Calculated properties

Q: What does r2SCAN+rVV10 give for HfTeS4 [#10] (remark: has imaginary modes)?
A: The wavenumber of the most imaginary phonon mode is -41 cm⁻¹ and the largest phonon frequency in the Brillouin zone is 326 cm⁻¹.

Task: estimate the DFT-r2SCAN result for ScMgCu3Se4 [#215].
Answer: cv at 298 K 0.367 kJ/(kg K)